{"formula": "the reaction CH3OH* → CH3* + OH* on Al-terminated Ni2Al3(10-11)", "xc": "r²SCAN+rVV10//rev-vdW-DF2", "remark": "the same calculation in rev-vdW-DF2 missed its lab check", "activation barrier from the adsorbed reactant [eV]": 0.94, "energy of the transition state relative to the gas-phase reactant [eV]": -0.09}
{"formula": "the reaction MoHCp(CO)3* → MoHCp(CO)2* + CO* on Mo(110) precovered with 11.4 O per nm²", "case": "1.75 nm² cell", "xc": "r²SCAN+rVV10//rev-vdW-DF2", "remark": "the same calculation in rev-vdW-DF2 missed its lab check on clean surfaces' barriers; a bond is so stretched that an adsorbate may be little more than its pieces; it may split as it lands; the layer has a lower arrangement that the search missed", "activation barrier from the adsorbed reactant [eV]": 0.48}
{"formula": "dissociation of adsorbed CH3CH2OH into adsorbed CH3CH2O and H on F-precovered Ru(0001) (11.8 F atoms per nm²)", "case": "1.02 nm² of surface per periodic cell", "xc": "optB88-vdW//rev-vdW-DF2", "remark": "the same calculation in rev-vdW-DF2 missed its lab check on clean surfaces' barriers", "activation barrier from the adsorbed reactant [eV]": 2.10, "reverse activation barrier from the separately adsorbed products [eV]": 1.01, "energy of the transition state relative to the gas-phase reactant [eV]": 0.45, "energy of the transition state less that on the clean surface, both relative to the gas [eV]": 0.56}
{"formula": "Si3H8* dissociation to SiH3SiHSiH3* and H* on N(CH3)2-precovered (3.7 nm⁻²), Si-terminated C54-TiSi2(111)", "case": "1.36 nm² of surface per periodic cell", "xc": "RPBE//rev-vdW-DF2", "remark": "an adsorbed state may be short-lived; it may split as it lands; the layer rearranges into a higher form than its reference, and a lower one may exist; the reactant is unbound in this method, so this means little", "activation barrier from the adsorbed reactant [eV]": 1.55}